First-principles data

With ωB97M-V//r²SCAN+rVV10, we obtain for H2 adsorbed on a-HfO2 substrate with 6.7 OH per nm² after the Ru(PhEt)(Et-chd) precursor has reacted with a surface O-H group to give bound O-Ru(PhEt)(Et-chd·H) (1.19 nm² cell) (remark: not checked against measurements; one patch of a glass that a learned potential made; the precursor's own reaction is doubtful) a molecular adsorption energy (negative if bound) of -0.17 eV.

Calculations on Mo(CO)6 adsorbed on a full inhibitor layer of 1,3-dimethylimidazol-2-ylidene (bound by IMe → C5H7N2* + ½ H2; 3.4 per nm²), less one molecule per cell, on clean (100) surface of TiN (1.78 nm² cell, gas at 10 Pa) with transition-state theory on r²SCAN+rVV10 (remark: not checked against measurements; with estimated vibrations) yield a log10 of the equilibrium fractional coverage by the intact molecule, ignoring reactions (250 °C) of -4.3.

With rev-vdW-DF2//r²SCAN+rVV10, we obtain for the reaction O-H* + MoO2Cl2 → O-MoO2Cl* + HCl at a full inhibitor layer of phenylphosphonic acid (bound by PhPO3H2 + OH* → PC6H6O3* + H2O; 3.4 per nm²) on amorphous SiO2 with 4.1 OH per nm² (1.45 nm² cell) (remark: not checked against measurements; a higher saddle may lie on the way; a surface atom is drawn up, over an unknown barrier; an unconfirmed saddle; one patch of a glass that a learned potential made; the slab has a lower form) a transition-state energy (relative to the separated reactants) of 1.47 eV and an activation barrier (from the adsorbed state) of 2.38 eV.

Calculations on tris(acetylacetonato)ruthenium adsorbed on a full inhibitor layer of acetic acid (bound by AcOH → C2H3O2* + ½ H2; 7.6 per nm²), less one molecule per cell, on bare Ru(0001) (1.57 nm² cell) with r²SCAN+rVV10 yield a shortest distance from the molecule's H to the surface's Ru of 2.71 Å, a height of the precursor's Ru above the undisturbed layer's top heavy atom of 3.2 Å and a net Bader charge of the adsorbed molecule of -0.15 e.

With HSE06-D3(BJ)//r²SCAN+rVV10, we obtain for the reaction [C4H9S]* + MoO2Cl2 → Cl* + [C4H9S]MoO2Cl at a full inhibitor layer of butanethiol (bound by BuSH + OH* → C4H9S* + H2O; 5.7 per nm²), less one molecule per cell, on wurtzite CoO(0001) with 5.7 bridging OH per nm² (a model of cobalt's native oxide) (1.40 nm² cell) (remark: not checked against measurements; from a constrained structure, not a true saddle; its electronic state is in doubt; the top may be a constrained point on the way into the layer) a transition-state energy (relative to the separated reactants) of 0.43 eV.

Calculations on the reaction MoCl5 → MoCl5* (between the inhibitors) at a full inhibitor layer of butanethiol (bound by BuSH → C4H9S* + ½ H2; 6.1 per nm²), less one molecule per cell, on bare W(110) (1.48 nm² cell) with optB88-vdW//r²SCAN+rVV10 (remark: not checked against measurements; the inhibitors move aside, over an unknown barrier; the reference layer relaxed to a lower form; the top may be a constrained point on the way into the layer) yield a transition-state energy (relative to the separated reactants) of -1.36 eV.